First-principles data

compound  space group  system  functional  remark  equilibrium activation energy for diffusion by the C vacancy mechanism, relative to its most stable site (Hf-rich limit) [eV]  Q (V_C mechanism, equilibrium, C-rich, from the most stable site) [eV]
HfC  Fm-3m, cubic  indium impurity atoms dissolved, rich limits set by the pure elements or spontaneous vacancies, ignoring other compounds  PBEsol on r2SCAN geometries  the same calculation in r2SCAN missed its lab check  3.46  6.68